Simulation summary

With r²SCAN, we obtain for a Ga atom (bonded to 4 O; 2.38 Å from the defect) at an O vacancy (charge +2; the missing O was bonded to 3 Ga; nearest metals Ga at 1.4 Å, Ga at 2.2 Å, Ga at 2.4 Å, Ga at 3.4 Å and Ga at 3.5 Å) in amorphous In-Ga oxide (In:Ga = 1:5) (remark: not checked against measurements; a learned potential made the glass; the structure isn't a minimum in HSE06; includes a lasting rearrangement of the glass; without the cell's charged background, about 0.2 eV higher per unit of positive charge; with the core hole its sign may differ) a Ga 1s BE shift (initial state only) vs. mean Ga BE of the defect-free film of 0.10 eV and an initial-state Ga 1s core-level binding energy shift relative to the same atom in the defect-free structure of 0.36 eV.
With PBEsol, we obtain for a (110)-stacked superlattice of MgO and ZnO, both in the sodium chloride structure (2 and 2 cation planes in turn, stress-free, space group Pmmn, pseudocubic axes a ≤ b) (remark: the same calculation in r2SCAN+rVV10 missed its lab check) an a-axis soft-mode frequency of 156 cm⁻¹, a b-axis soft-mode frequency of 156 cm⁻¹, an ω_soft (E ∥ c) of 206 cm⁻¹, an a-axis soft-mode contribution normalized to the a-axis ionic dielectric constant of 0.25, a fraction of the b-axis ionic permittivity due to the soft mode of 0.25 and a fractional soft-mode contribution to ε_ion along c of 0.24.
With ωB97M-V/SMD//B3LYP-D4, we obtain for TS1 of aqueous Ge-N scission by HF in the surface-oxidised Ge nitride cluster model GeF3-NHGe(OH)3 (3 further explicit waters, etchant at 1 mol/L, associative path; at this point: Ge-O forms and H transfer) a WBI of the Ge–N bond to the leaving group of 0.92, an IAO charge on the central Ge atom of 1.92 e, a partial charge on the leaving nitrogen from intrinsic atomic orbital analysis of -1.10 e and a Wiberg bond index of the forming Ge–O bond of 0.04.
With HISS, we obtain for an N dangling bond (backed by two Si and one Ga) near the interface of Si3N4 on the polar faces of Al0.25Ga0.75N (1.3 Å into a-Si3N4 from interface 1, where Si3N4 meets the metal-polar (0001) face of Al0.25Ga0.75N) (remark: one site in one model; shallow levels aren't counted; the carrier is trapped on other atoms nearby) a charge state with minimum formation energy at the Al0.25Ga0.75N VBM of 1 e and a q (E_F at Al0.25Ga0.75N CBM) of -1 e.
Calculations on the S-Be pair (S_O–Be_Ga) in beta-Ga2O3 (charge 0, spin 1/2, on the Ga site with 4 O at a mean 1.84 Å and the O site with 3 Ga at a mean 1.91 Å, about Cs symmetry, nucleus: Be with 3 O at 1.61 to 1.62 Å and 1 S at 2.17 Å, part of the defect, 2.17 Å from the atom with the most spin) with DD-PBE0 on HSE06 geometries (remark: this charge is never the stable one) yield an A_iso(⁹Be) of 1.69 MHz, a ⁹Be anisotropic hyperfine parameter b (A∥ = a + 2b) of -0.65 MHz, a beryllium-9 nuclear quadrupole coupling constant (NQCC) of 1.42 MHz and a spin density integrated over the atom's Voronoi cell of 0.006 electrons.
Calculations on the band of the antisymmetric Si-N stretch of NH bonded to two Si (2 modes per cell) at the reacting site before the step N-H* + MoF6 → N-MoF5* + HF on β-Si3N4(0001) with 6.0 NH2/nm² and 6.0 NH/nm² (A_cell = 1.5 nm²) with rev-vdW-DF2 (remark: other bonds also changed, which the equation doesn't show) yield a mean bond distance of the stretching bonds of 1.718 Å.
With PBEsol on HSE06 geometries, we obtain for the vacancy-S pair (V_Si–S_C) in 4H-SiC (P6_3mc) (4H polytype, charge 0, spin 1, on the hexagonal site of C and the hexagonal site of Si, about Cs symmetry, nucleus: Si with 4 C at 1.83 to 1.91 Å, 1.83 Å from the atom with the most spin, mean of 2 alike, the higher in isotropic coupling's size of 2 such) a spin density integrated over the atom's Voronoi cell of 0.014 electrons.
Calculations on diamond(111), with one H on each top C atom, after replacing 18.3 H per nm² by F (0.88 nm² cell) with RPBE//r²SCAN+rVV10 (remark: r2SCAN+rVV10 missed its lab check on level shifts) yield a shift of the vacuum level from the unmodified surface, relative to the potential deep in the slab of 4.47 eV.
Calculations on the reaction Cl* + H* → HCl(g) (recombinative desorption) at the two atoms of the upper terrace's last dimer (Si-Cl and Ge-H) on otherwise clean Si(001)-2×1 with rebonded SB steps (4.73 nm² cell) with RPBE//r²SCAN+rVV10 (remark: not checked against measurements; a bare dimer is flat rather than buckled in some state; a structure isn't fully relaxed; other bonds change too; the steps were kept buckled, though a level form with spins is lower in some methods) yield a reaction energy to the separated products of 1.79 eV.
Calculations on the band of the O-H stretch of weakly hydrogen-bonded OH bonded to Si (the 2nd highest in wavenumber of 3 such; one mode per cell) at the reacting site after the step Zr-O-H* + HfCl4 → Zr-O-HfCl3* + HCl (earlier: ZrCl4 binds at O-H and loses Cl as HCl, then H2O replaces the grafted group's Cl with OH, releasing HCl (three times)) on Q³ α-cristobalite SiO2(101) surface (4.9 SiOH nm⁻²) (A_cell = 1.6 nm²) with r²SCAN+rVV10 (remark: the product may have lower forms) yield a mean bond distance of the stretching bonds of 0.968 Å, a Cartesian interatomic force constant along the bond of 46.6 eV/Å² and a H···Cl hydrogen bond distance of 2.40 Å.
Calculations on the dissociation of adsorbed BH3 to adsorbed BH2 and H on Mo(110) with 2.3 preadsorbed acetylacetonate ligands per nm² (1.75 nm² cell, acac: acetylacetonate) with r²SCAN+rVV10//rev-vdW-DF2 (remark: the same calculation in rev-vdW-DF2 missed its lab check on clean surfaces' barriers; the layer has a lower arrangement that the search missed; the barrier may be too high, as the path starts above the reactants' lowest state) yield an activation barrier relative to the adsorbed reactant of 0.36 eV.
Calculations on the N-B pair (N_i–B_Ga) in wurtzite GaN (P6_3mc) (charge +2, Cs symmetry, local vibrational mode: the highest of 11, shared by the defect's B and N) with r²SCAN yield a harmonic vibrational frequency of 1341 cm⁻¹, a localised-mode wavenumber in the harmonic approximation for ¹⁵N rather than ¹⁴N on the defect's N site of 1317 cm⁻¹ and a harmonic vibrational frequency with the defect's ¹¹B replaced by ¹⁰B of 1367 cm⁻¹.
With rev-vdW-DF2//r²SCAN+rVV10, we obtain for the reaction F(g) → F(surface) on Au(111) + 13.7 F/nm² (adsorbed on the bare surface) (A = 0.87 nm² per surface cell) (remark: r2SCAN+rVV10 missed its lab check; a rebuilt layer, which a real surface needn't reach) a ΔE_r averaged over coverage from 0 to this value of -2.75 eV.
Calculations on an Al atom (bonded to 4 O at 1.68 to 1.82 Å; 2.3 Å from the defect's centre; 1.1 Å into the amorphous Al2O3 from the interface) at an O vacancy with added H (charge +3; 0.6 Å into the amorphous Al2O3 from the interface) in a stack of amorphous Al2O3 on amorphous SiO2 with r²SCAN ΔSCF on HSE06 geometries (remark: atoms' shifts narrowly missed their lab check; one small model of the interface; includes a wider rearrangement of the stack; atoms move off their sites; the passivant doesn't stay bonded at the defect; the frozen core made Al's shifts 12% off in test molecules) yield an Al 2p binding energy shift with respect to the same atom without the defect of 2.06 eV.
With r²SCAN, we obtain for nickel interstitial at the 90° Shockley partial in Si (Fd-3m) (Burgers vector 1/6⟨112⟩, line along ⟨110⟩, glide plane (111), core structure: glide set, with the single-period reconstruction, one defect per 15.4 Å of line) (remark: this method missed its lab check; the clean core has a lower form, which was corrected for) an E_b to the dislocation (q = 0, E_b > 0 attractive) of 0.66 eV.
Calculations on a single cobalt adatom on Ta(110) whose surface layer is a quarter Ga with r²SCAN+rVV10 (remark: not checked against measurements; the added element's arrangement is assumed) yield a lowest-barrier direction's hop activation energy of 0.996 eV and a surface exchange barrier of 0.804 eV.
Calculations on gaseous Ni(dmamp) (name: (1-dimethylamino-2-methyl-2-propoxo)nickel) with binary-encounter-Bethe (BEB) theory on Hartree-Fock orbitals with an ωB97M-V threshold (remark: not checked against measurements; Hartree-Fock's electronic state differs from DFT's, so it's rougher) yield a Maxwellian electron-impact ionization rate coefficient at T_e = 2 eV of 1.8e-15 m³/s, a Maxwellian electron-impact ionization rate coefficient at T_e = 3 eV of 8.1e-15 m³/s, a Maxwellian electron-impact ionization rate coefficient at T_e = 5 eV of 3.6e-14 m³/s and a Maxwellian electron-impact ionization rate coefficient at T_e = 10 eV of 1.6e-13 m³/s.
Calculations on Ba:HfO2 in the antipolar Pbca phase, 6.25 cation% Ba, with compensating V_O on 3.12% of O sites (epitaxially strained to the (111) plane of the polar phase at 0% biaxial strain, in its own lowest-energy orientation, single Hf30Ba2O62 SQS) with r²SCAN (remark: not checked against measurements) yield a relative energy with respect to the ferroelectric Pca2_1 film of -23.8 meV per formula unit.
Calculations on a regular As-As bond with added N near the interface of Al2O3 on As-terminated In0.5Ga0.5As(001) (1.2 Å into the In0.5Ga0.5As from interface 1, the upper As-terminated (001) face of In0.5Ga0.5As against Al2O3) with r²SCAN (remark: one site in one model; shallow levels aren't counted) yield a stable charge state for E_F from E_V to E_C in In0.5Ga0.5As of -1 e.
With ωB97X-D3(BJ), we obtain for the encounter complex in the gas-phase protolytic reaction of HfCl4 with CH3CH2OH yielding Hf(CH3CH2O)Cl3 and HCl (singlet state) a Hf–Cl separation for the bond that undergoes scission in the reaction of 2.37 Å, a Hf-Cl MBO (bond broken on reaction) of 1.00, a H–O separation for the bond that undergoes scission in the reaction of 0.97 Å, a H-O MBO (bond broken on reaction) of 0.94, a Hf–O distance (bond formed in the reaction) of 2.28 Å and a bond order (Mayer) of the Hf–O bond formed on going from reactants to products of 0.34.
Calculations on Os dissolved in Al (Fm-3m) with r²SCAN (remark: this method missed its lab check on differences between solutes) yield an equilibrium activation enthalpy of vacancy-assisted diffusion, with its most stable site as the zero of energy of 3.14 eV.
Calculations on gaseous RhCp(CO)(thf)⁺ (cation of: carbonyl(cyclopentadienyl)(tetrahydrofuran)rhodium) with ωB97M-V//ωB97X-D3(BJ) yield a spin multiplicity of the ground state of 2.
Calculations on the vacancy-S pair (V_Ge–S_Ge) in diamond-cubic Ge (overall spin moment 0 μB when the defect charge is 0, 1 μB when it is -1) with HISS (remark: the spin is unsure; such values missed their lab check) yield a vertical emission energy for radiative electron capture at charge state 0 of 0.53 eV, a vertical photoionization energy for electron emission from charge state -1 of 0.76 eV, a vertical emission energy for radiative hole capture at charge state -1 of 0.30 eV and a Franck-Condon photoionization energy for hole release from charge 0 of 0.53 eV.
Calculations on the 16-formula-unit anatase TiO2 cell containing 1 Bi_Ti and 1 F_O (minimum-energy configuration among those examined, symmetry P1, at zero applied stress, ideal anatase axes ordered a ≤ b) with LDA (remark: not checked against measurements; functionals give different space groups; the cell is polar, so this may be a frozen ferroelectric's response; includes local shifts around the defects) yield an ionic polarisation (point-charge model, formal valences) of 3.3 μC/cm².